{"compound": "uncovered (111) face of copper", "system": "surface Cu atom (bonded to 9 Cu, and to N of the adsorbate; 0.2 Å above the adsorbate-free surface's top heavy atom) beside intact adsorbed HNEtMe, surface coverage 1.14 nm⁻²", "method": "r²SCAN ΔSCF on r²SCAN+rVV10 geometries", "remark": "its lab check passed, but had no case like this", "core-level Cu 2p3/2 binding energy (from the Fermi level, calibrated to one measured line) [eV]": 932.48, "core-level Cu 2p3/2 binding-energy shift (relative to the substrate's own line) [eV]": -0.32, "initial-state part of the Cu 2p3/2 shift (relative to the substrate's own line) [eV]": -0.25, "final-state (screening) part of the Cu 2p3/2 shift (relative to the substrate's own line) [eV]": -0.07}
{"compound": "bare Cu2O(111)", "system": "surface Cu atom (bonded to O, and to I of the adsorbate; 0.6 Å below the adsorbate-free surface's top heavy atom; one of 2 alike) beside reacted SiH2I2 (split into H2ISi (on Cu and O) and I (on Cu)), coverage 0.81 per nm²", "method": "r²SCAN ΔSCF on r²SCAN+rVV10 geometries", "remark": "its lab check passed, but had no case like this; another termination may be more stable; the surface is metastable, as it has a lower form; includes a rearrangement of the slab; its calibration, in a metal, may not carry over; other products may be lower; less sure for a transition metal in a compound", "core-level Cu 2p3/2 binding energy (from the vacuum level of the adsorbate-free surface, calibrated to one measured line) [eV]": 937.81}